Computed values

Task: estimate the r2SCAN result for monoclinic Ra2OsO6H (space group No. 8).
Answer: energy above hull 0.0 meV/atom, cohesive energy 5.02 eV/atom, density 7.92 g/cm³ and formation energy with spin-orbit coupling -1.978 eV/atom